Computed values

When an In atom (bonded to 6 O; 2.28 Å from the defect) at an O vacancy (charge +2; the missing O was bonded to 1 In and 3 Zn; nearest metals Zn at 2.0 Å, Zn at 2.1 Å, In at 2.3 Å, Zn at 2.6 Å and In at 3.2 Å) in non-crystalline InGaZnO<sub>4</sub> is calculated with LAK on r²SCAN geometries (remark: such values missed their lab check, which had only other elements; a learned potential made the glass), the ¹¹⁵In C_Q is 307 MHz.